Simulation summary

compound; space group; case; method; remark; result
Cl diffusion along the coincidence interface of Cu(111) with Ta-terminated rock-salt TaN(111); -; surface cell ratio 13:9, misorientation 13.9°, ε1 = -2.3% and ε2 = -2.3% in TaN; r2SCAN meta-GGA; "this method missed its lab check; an idealized interface"; E_seg relative to the most stable bulk Cu site (negative = bound) -1.03 eV
rutile SnO2; P42/mnm; Hg dopant on a Sn site (HgSn), charge +1, spin 1/2, about C2h symmetry, nucleus: Sn with 6 O at 2.05 to 2.11 Å, 3.65 Å from the atom with the most spin, mean of 4 alike; DD-PBE0 on HSE06 geometries; the isotropic part lacks core polarization; "isotropic ¹¹⁹Sn hyperfine coupling constant A_iso 15.8 MHz; A_dip(¹¹⁹Sn) (A∥ = A_iso + 2A_dip) -0.77 MHz"
SiO2(101) (α-cristobalite, 4.9 single silanols/nm²); -; "band of the C-C stretch of CH3 bonded to C (mixed with the rock of CH3 bonded to C; skeletal bend at C bonded to three C and N; the highest in wavenumber of 3 such; 4 modes per cell) at the reacting site after the step O-H* + Mo(NtBu)2(NMe2)2 → O-Mo(NtBu)2(NMe2)* + HNMe2, cell area 1.6 nm²"; GGA-PBEsol; "not checked against measurements; the product may have lower forms; rough, from few k-points"; IR band intensity per simulation cell (sum over both field directions parallel to the surface) 82 km/mol
gas-phase dissociation AsCl2(OiPr)⁻ → AsCl(OiPr) + Cl⁻; -; -; ωB97M-V//ωB97X-D3(BJ); not checked against measurements; reaction energy for dissociation at 0 K 1.17 eV
a Ga vacancy near the interface of HfO2 on GaN(0001); -; 6.1 Å into the GaN from interface 1, the Ga face, (0001), of GaN against HfO2, at a site bonded to 4 N; HSE06 hybrid DFT; "one site in one model; the defect moves or rebonds away from this site; a broken-symmetry spin state; this method missed its lab check"; "spacing of the (q/q−1) and (q+1/q) charge transition levels, U_eff = ε(q/q−1) − ε(q+1/q), at q = +2 0.12 eV; spacing of the (q/q−1) and (q+1/q) charge transition levels, U_eff = ε(q/q−1) − ε(q+1/q), at q = +1 -0.53 eV"
4H-SiC; P63mc; S on C's site next to interstitial C, on the hexagonal site of C, net spin 0 μB at charge +2 and 1 μB at charge +1; HISS; "it has rearranged away from the named sites; the pair isn't bound at some charges; such values missed their lab check"; "reorganization energy in charge state +2, from the optimized geometry of charge state +1 1.04 eV; dimensionless Huang–Rhys coupling constant S for the defect relaxing in charge state +2 from its charge +1 geometry 22; 1D effective phonon energy ħΩ, charge +2, +2/+1 CCD 45 meV; reorganization energy in charge state +1, from the optimized geometry of charge state +2 0.59 eV; dimensionless Huang–Rhys coupling constant S for the defect relaxing in charge state +1 from its charge +2 geometry 9.2; 1D effective phonon energy ħΩ, charge +1, +2/+1 CCD 59 meV"
amorphous In-Ga-Zn-O (In:Ga:Zn = 2:1:3); -; "O atom (neighbours Zn at 2.03 Å (which has 4 O), In at 2.10 Å (5 O), Zn at 2.17 Å (5 O), In at 2.17 Å (6 O); 3.36 Å from the defect) at an O vacancy (charge 0; the missing O was bonded to 2 In and 2 Zn; nearest metals Zn at 1.4 Å, In at 1.8 Å, Zn at 1.9 Å, In at 2.5 Å and In at 3.5 Å), 1 eV broadening applied, energy calibrant: measured ZnO peak"; r2SCAN with a full core hole; "not checked against measurements; a learned potential made the glass"; "O K-edge σ_abs at peak 1 of 2 0.93 Mb; σ_abs at O K-edge peak 2 of 2 0.70 Mb"
HfO2; Pca21; C on O's site, charge +2, at a 4-fold site of O, C1 symmetry, atom: the defect's C, with 2 O and 3 Hf as neighbours; r2SCAN meta-GGA; -; "largest eigenvalue of the on-site force-constant matrix (all other atoms held fixed) 26.6 eV/Å²; second-largest eigenvalue of the single-atom Hessian (all other atoms frozen) 22.0 eV/Å²; minimum principal value of the onsite force-constant tensor Φ_ii (all other atoms clamped) 10.6 eV/Å²"
the reaction cyclo[CH(SiCl)CHCHCHCH]* → (Cp)* + SiCl* on Mo/Si-terminated tetragonal MoSi2(110); -; -; rev-vdW-DF2; -; "length of the breaking Si-C bond in the transition state 2.48 Å; magnitude of the imaginary frequency at the transition state in the rigid-slab approximation 104 cm-1; total net Bader charge of the adsorbed species in the TS geometry -1.03 e; zero-point energy contribution to the forward activation barrier -0.02 eV"
amorphous In-Ga-Zn-O (In:Ga:Zn = 1:4:1); -; O atom (bonded to 1 In and 2 Ga at 1.85 to 2.09 Å), defect-free, melt-quenched sample 8; r2SCAN meta-GGA; "such values missed their lab check; a learned potential made the glass"; "NQCC C_Q for ¹⁷O 5.57 MHz; asymmetry parameter η of the electric field gradient tensor 0.67"
Rh on Zr's site in amorphous ZrB2; -; mean over sites; RPBE on r2SCAN geometries; "not checked against measurements; a learned potential made the glass; some hops differ from the host atom's; sites were chosen for an easy hop of the host's atom"; "solute–vacancy binding energy for an adjacent Zr vacancy (positive = attraction) 0.06 eV; difference in vacancy-mediated diffusion activation energy from Zr self-diffusion, taken as barrier difference less vacancy binding energy 0.05 eV"
conversion of adsorbed H2O to adsorbed OH plus adsorbed hydrogen on Ru(0001) covered beforehand by 0.6 p-cymene per nm²; -; 1.59 nm² cell, cymene: p-cymene; optB88-vdW//rev-vdW-DF2; "the same calculation in rev-vdW-DF2 missed its lab check on clean surfaces' barriers; the clean surface's cell may differ in width"; change in transition-state energy from the clean surface, with both energies relative to the gas -0.13 eV
reaction Sc(Me-amd)Cp2* + H* → Sc(Me-amd)(Cp)* + CpH* on Sc/Si-terminated ScSi(010) (axes c < a < b); -; Me-amd: N,N'-dimethylacetamidinate; harmonic transition-state theory on r2SCAN+rVV10//rev-vdW-DF2; "the same calculation in rev-vdW-DF2 missed its lab check on barriers; the path may rise further; only an estimate, as no saddle converged"; log10 of the reverse rate constant in s⁻¹ at 300 °C, per site at unit coverages -4.4
AlH(CH3)2 adsorbed on Al-terminated RuAl(100) precovered with 3.1 (Cp) per nm²; -; 1.61 nm² cell; rev-vdW-DF2; an adsorbed state may be short-lived; "net adsorbate charge (Bader partitioning of the electron density) -0.05 e; adsorption-induced work function change -0.02 eV; highest harmonic vibrational frequency of the adsorbate 3014 cm-1"
amorphous In-Ga-Zn-O (In:Ga:Zn = 3:2:1); -; "Ga atom (bonded to 4 O; 3.42 Å from the defect) at an O vacancy (charge +2; the missing O was bonded to 1 Ga and 3 Zn; nearest metals Zn at 2.4 Å, Zn at 2.5 Å, Zn at 2.6 Å, Ga at 2.7 Å and In at 3.1 Å)"; HSE06 on r2SCAN geometries; "such values missed their lab check; a learned potential made the glass"; nuclear quadrupole coupling constant C_Q of ⁷¹Ga 21.7 MHz
rhombohedral ZnInGaO4; R3m; Rh dopant on an In site (RhIn), ordered model, q = 0, orientational average; PBEsol (partly with r2SCAN force constants) + T-matrix and Boltzmann transport; "the same calculation in r2SCAN missed its lab check; the real, disordered material conducts heat much less well"; defect density threshold for 10% suppression of κ_ph at T = 300 K 2.2e+20 per cm³